The reaction Si-O + HF → Si-F + H-O of one molecule with one Si-O bond in OSG (SiCOH) with one methyl group per Si atom (modeled as Si22C22O33H66) (representative scissile bond of 1.62 Å, attacked Si center bearing 3 O and 1 C, departing O 2-fold coordinated by Si with a bond angle of 150°) was studied in transition-state theory on r²SCAN+rVV10 (remark: not checked against measurements; the glass is a bond-switching model; may be several orders of magnitude too high; no tunnelling or back reaction), where its log10 of the rate constant in s⁻¹ (once the molecule is beside the bond, 25 °C) equals -10.2 and its log10 of the rate per bond in s⁻¹ (in equilibrium with the gas at 1 bar, 25 °C) equals -10.3.

Within transition-state theory on ωB97M-V//PBE0-D3(BJ) with Lindemann falloff, the gas-phase reaction Ta(N(CH3)2)5 → Ta(CH3NCH2)(N(CH3)2)3 + HN(CH3)2 (remark: this method missed its lab check on main-group rates) is found to have a log10 of the rate constant in s⁻¹ (300 °C, in 100 Pa of N2) of 0.7.

inward diffusion of N at the Rh(111) surface (the most weakly bound atom of an adsorbed layer of 5.3 N atoms/nm² (3 per cell), with the others left on the surface, from its most stable site on the surface to that up to 2.15 Å deep) was studied in rev-vdW-DF2 + harmonic transition-state theory (remark: not checked against measurements), where its log10 of the rate constant in s⁻¹ (200 °C) equals -8.0, its log10 of the rate constant in s⁻¹ (300 °C) equals -4.3 and its log10 of the rate constant in s⁻¹ (400 °C) equals -1.8.

inward N diffusion at W(110) (1.8 N atoms/nm², from the lowest-energy site within 2.15 Å below the surface to the lowest-energy site at a depth of 2.15–4.3 Å) was studied in rev-vdW-DF2 + harmonic transition-state theory, where its log10 of the rate constant in s⁻¹ (200 °C) equals -5.3, its log10 of the rate constant in s⁻¹ (300 °C) equals -2.1 and its log10 of the rate constant in s⁻¹ (400 °C) equals 0.1.

inward migration of O at the NiSi2(111) surface with Si termination (2.0 O atoms/nm², from the lowest-energy site within 2.58 Å below the surface to the lowest-energy site at a depth of 2.58–5.16 Å) was studied in r²SCAN+rVV10 + harmonic transition-state theory on rescaled rev-vdW-DF2 geometries and vibrations (remark: not checked against measurements), where its log10 of the rate constant in s⁻¹ (200 °C) equals -1.1, its log10 of the rate constant in s⁻¹ (300 °C) equals 1.3 and its log10 of the rate constant in s⁻¹ (400 °C) equals 3.1.

Within transition-state theory on r²SCAN+rVV10, the reaction Si-O + H2O → Si-OH + H-O of one molecule with one Si-O bond in amorphous SiO_x (x = 1.75) in a supercell of composition Si40O70 (at one 1.64 Å bond picked for a low transition state and for a low product, with the attacked Si bonded to 3 O and 1 Si, and the leaving O to 2 Si at an angle of 139° to the bond) (remark: not checked against measurements; the glass is a bond-switching model; may be several orders of magnitude too high; no tunnelling or back reaction) is found to have a log10 of the rate constant in s⁻¹ (once the molecule is beside the bond, 25 °C) of -1.4 and a log10 of the rate per bond in s⁻¹ (in equilibrium with the gas at 1 bar, 25 °C) of -1.9.

The reaction Ca-O + H2O → Ca-OH + H-O of one molecule with one Ca-O bond in amorphous phase of CaMgSi2O6 (one typical site: 2.27 Å bond, attacked Ca with 6 O neighbors, leaving O with 1 Si and 2 Ca neighbors, angles to the bond 117° and 135°) was studied in transition-state theory on r²SCAN+rVV10 (remark: not checked against measurements; a learned potential made the glass; other bonds change too; may be several orders of magnitude too high; the search is unsure in glasses with a metal; includes the molecule's move from another atom, where it may react more easily; the attacked bond doesn't fully break; no tunnelling or back reaction), where its log10 of the rate constant in s⁻¹ (once the molecule is beside the bond, 25 °C) equals -19.3.

Within transition-state theory on ωB97M(2)//PBE0-D3(BJ) with Lindemann falloff, the gas-phase reaction cyclo[C(CH2CH3)CH2CH2CH2CH2CH] → cyclo[C(CH2CH3)CHCH2CH2CHCH] + H2 (remark: the same calculation in ωB97M-V missed its lab check on main-group rates) is found to have a log10 of the rate constant in s⁻¹ (300 °C, in 100 Pa of N2) of -11.2.